Simulation summary

Q: What does SevenNet-l3i5 (machine-learned potential) give for the (100) surface of ThCr2Si2-type BaPd2As2 (I4/mmm) (8.9 Å film)?
A: The γ_surf is 0.45 J m-2.

Task: estimate the WC result for the (100) surface of In2O3 (C2/m) (17.4 Å film) (remark: doubtful: it includes the strain energy of another functional's geometry).
Answer: γ_surf 0.88 J m-2

Task: estimate the GGA-PBE result for the (010) face of TaWC₂ (tantalum tungsten carbide) (C2/m) (4.7 Å film) (remark: doubtful: it includes the strain energy of another functional's geometry).
Answer: γ_surf 2.96 J m-2

Task: estimate the PET-OMAD-S (machine-learned potential) result for the (0001) face of beta-Si₃N₄ (4.4 Å film).
Answer: γ_surf 2.96 J m-2
Measurements on Si3N4 (phase not stated) find a mean surface energy of 1.8 J/m² (clean powder).

Task: estimate the PBE+D4 result for the (110) face of InN (indium nitride) (F-43m) (5.3 Å film) (remark: doubtful: it includes the strain energy of another functional's geometry).
Answer: γ_surf 1.60 J m-2

Task: estimate the GGA-PBEsol result for the (010) surface of orthorhombic CsPbBr3 (Pnma) (6.8 Å film).
Answer: γ_surf 0.19 J m-2

Q: What does GGA-PBEsol give for the (100) face of ScIrSi₃ (scandium iridium silicide) (I4mm) (6.1 Å film)?
A: The γ_surf is 1.34 J m-2.

Q: What does MACE-MPA-0 (machine-learned potential) give for the (110) face of ZrTiN₂ (zirconium titanium nitride) (P4/mmm) (6.6 Å film)?
A: The γ_surf is 1.35 J m-2.

Q: What does GGA-PBEsol give for the (010) face of NbW intermetallic (Cmmm) (9.0 Å film)?
A: The γ_surf is 2.92 J m-2.

Task: estimate the r²SCAN result for the (110) face of B2 LiHg (4.6 Å film).
Answer: γ_surf 0.57 J m-2

Task: estimate the rigid-ion Morse (force field) result for the (11-20) face of MgZnO₂ (magnesium zinc oxide) (P3m1) (8.2 Å film).
Answer: γ_surf 1.27 J m-2

Q: What does rigid-ion Morse (force field) give for the (11-20) face of ilmenite-type ZnGeO₃ (R-3) (7.6 Å film)?
A: The γ_surf is 1.85 J m-2.

Task: estimate the GGA-PBEsol result for the (001) surface of NiCu5 (P2/m) (6.2 Å film) (remark: doubtful: it includes the strain energy of another functional's geometry).
Answer: γ_surf 1.69 J m-2

Task: estimate the GGA-PBEsol result for the (0001) surface of C40 NbSi2 (P6422) (13.1 Å film).
Answer: γ_surf 2.52 J m-2

Q: What does GGA-PBEsol give for the (11-20) surface of InGaAl2P4 (R3m) (5.9 Å film)?
A: The γ_surf is 0.91 J m-2.

Q: What does PBE+D3 give for the (111) face of antifluorite Na₂S (Fm-3m) (11.3 Å film) (remark: doubtful: it includes the strain energy of another functional's geometry)?
A: The γ_surf is 0.45 J m-2.

Task: estimate the MACE-MPA-0 (machine-learned potential) result for the (001) face of low cristobalite (SiO₂) (10.7 Å film).
Answer: γ_surf 1.89 J m-2
Experimentally, SiO2 (amorphous, fused silica) has a mean surface energy of 0.3 J/m² (approximate, solid-vapour).

Q: What does GGA-PBE give for the (110) face of TiCrN₂ (titanium chromium nitride) (P4/mmm) (4.2 Å film)?
A: The γ_surf is 1.15 J m-2.

Task: estimate the GGA-PBE result for the (001) face of YNbO₄ (yttrium niobium oxide) (P2₁) (5.3 Å film) (remark: doubtful: it includes the strain energy of another functional's geometry).
Answer: γ_surf 1.72 J m-2

Task: estimate the r²SCAN result for the (001) face of FeB-type TiSi (5.0 Å film) (remark: doubtful: it includes the strain energy of another functional's geometry).
Answer: γ_surf 2.53 J m-2

Q: What does GGA-PBEsol give for the (110) face of bcc In (21.5 Å film) (remark: doubtful: it includes the strain energy of another functional's geometry)?
A: The γ_surf is 0.42 J m-2.
As measured, In (I4/mmm) has a mean surface energy of 0.674 J/m² (high temperature, near melting point).

Task: estimate the r²SCAN result for the (11-20) surface of Al2CS (R3m) (6.9 Å film) (remark: doubtful: it includes the strain energy of another functional's geometry).
Answer: γ_surf 1.32 J m-2

Task: estimate the PET-OMAD-S (machine-learned potential) result for the (11-20) face of CdZnTe₂ (cadmium zinc telluride) (P3m1) (6.6 Å film).
Answer: γ_surf 0.24 J m-2

Task: estimate the PET-OMat-S (machine-learned potential) result for the (001) face of TiGe₂O₆ (C2/c) (7.9 Å film).
Answer: γ_surf 1.36 J m-2

Q: What does GGA-PBEsol give for the (001) face of SnS₂ (tin sulfide) (Fd-3m) (5.2 Å film)?
A: The γ_surf is 0.38 J m-2.

Q: What does GGA-PBE give for the (11-20) face of HgZnSe₂ (mercury zinc selenide) (P3m1) (8.3 Å film) (remark: doubtful: it includes the strain energy of another functional's geometry)?
A: The γ_surf is 0.10 J m-2.

Q: What does GGA-PBEsol give for the (11-20) face of SrZn₂AsSb (P3m1) (8.7 Å film)?
A: The γ_surf is 0.53 J m-2.

Task: estimate the LDA result for the (100) surface of C54 TiSi2 (Fddd) (5.9 Å film).
Answer: γ_surf 2.47 J m-2

Task: estimate the PET-OMat-S (machine-learned potential) result for the (110) face of TaC (tantalum carbide) (F-43m) (6.8 Å film).
Answer: γ_surf 2.04 J m-2
In the lab, TaC (phase not stated) shows a mean surface energy of 1.29 J/m² (1373 K).

Q: What does GGA-PBEsol give for the (100) face of anhydrite (CaSO₄) (3.5 Å film)?
A: The γ_surf is 0.36 J m-2.

Q: What does PET-MAD-S 1.6 (machine-learned potential) give for the (100) face of WMoSi₄ (tungsten molybdenum silicide) (C2/m) (15.6 Å film)?
A: The γ_surf is 2.14 J m-2.

Q: What does GGA-PBEsol give for the (100) face of CoNiSi₂ (cobalt nickel silicide) (P2₁) (8.8 Å film)?
A: The γ_surf is 2.31 J m-2.